Calculated properties

compound, symmetry, method, result
Al₉HfY₂, P4/mmm, r2SCAN, Y 4d partial density of states at the Fermi level per eV per Y atom 0.31; Hf 5d partial density of states at the Fermi level per eV per Hf atom 0.46; Al 3p partial density of states at the Fermi level per eV per Al atom 0.14
Cs2MoBrCl6, P-1, r²SCAN+U+rVV10, E_form -1.46 eV atom⁻¹
Sn₄GaPd₃La₂, P-4m2, r2SCAN, optical reflectivity R at 450 nm 49 %; optical reflectivity R at 550 nm 52 %; optical reflectivity R at 633 nm 56 %; optical reflectivity R at 650 nm 57 %
Al₆GaAg, P4/mmm, r2SCAN, resistivity–mean free path product along the worst axis 7.48 ×10⁻¹⁶ Ω m²
Pd₄SrBaSi₂, P-6m2, r2SCAN, shear elastic modulus 23.1 GPa; elastic modulus 62.8 GPa; Poisson coefficient 0.36; density 6.71 g/cm3; K 72.5 GPa; Ranganathan–Ostoja-Starzewski anisotropy index 0.67
Al₂CaTe₄, P4/nbm, HSE06, calculated band-gap energy 1.99 eV
HfNiZn2, Cmcm, r2SCAN, number of 5d electrons per hafnium atom in filled states 3.5; centre of gravity of the occupied Hf 5d states with respect to the Fermi energy -2.40 eV; number of 3d electrons per nickel atom in filled states 8.9; centre of gravity of the occupied Ni 3d states with respect to the Fermi energy -2.11 eV; number of 3d electrons per zinc atom in filled states 9.9; centre of gravity of the occupied Zn 3d states with respect to the Fermi energy -7.41 eV
CeCaRbBr₆, P-31c, r²SCAN+U, magnetic moment 0.11 μ_B/atom
Sn₃FeCu₂S₈, R-3m, r2SCAN, average volume per atom 20.0 Å³/atom
IrCrHgO₆, C2, HSE06, calculated band-gap energy 0.69 eV
MnF₃·3H₂O, P2₁/c, r²SCAN+U+rVV10, net magnetization 0.39 T
Sr₃TeSe₂, Immm, r²SCAN+rVV10, average Bader charge of Sr 1.50 e; average Bader charge of Te -1.46 e; average Bader charge of Se -1.52 e
RhCo₂S₄, Imma, r2SCAN, average volume per atom 16.0 Å³/atom
Cu₂NpGe₂, I4/mmm, r2SCAN, C_abs/V of a small sphere in water (400–700 nm) 15 μm²/μm³; C_abs/V of a small sphere in water (700–1350 nm) 5.2 μm²/μm³
C₁₁H₈O₄, P-1, r²SCAN+rVV10, average Bader charge of C 0.37 e; average Bader charge of H 0.09 e; average Bader charge of O -1.19 e
PuTh₃Ca₄N₈, R-3m, r2SCAN, average volume per atom 16.4 Å³/atom